DFT-r2SCAN gives CuIrMgZr (space group F4̄3m) a CIELAB lightness L* of 70, an a* coordinate in CIELAB color space of 6, a b* (CIELAB color) of -8 and a CIELAB chroma of 10. r²SCAN+rVV10 gives Cd₂Cl₆Pb (space group P3̄1m) an energy separation between the two highest valence bands of 0.56 eV. DFT-r2SCAN predicts that Zr3Pt4Si4 (space group Immm) has a 4d orbital population per Zr atom (occupied states) of 3.1, a band center ε_4d − EF of occupied Zr states of -2.90 eV, a 5d orbital population per Pt atom (occupied states) of 8.9, a band center ε_5d − EF of occupied Pt states of -4.68 eV, a 3p orbital population per Si atom (occupied states) of 3.0 and a band center ε_3p − EF of occupied Si states of -4.44 eV. DFT-r2SCAN gives AgRh₂S₄ (space group Fd3̄m) a CIELAB lightness L* of 69, an a* coordinate in CIELAB color space of -2, a b* (CIELAB color) of -4 and a CIELAB chroma of 5.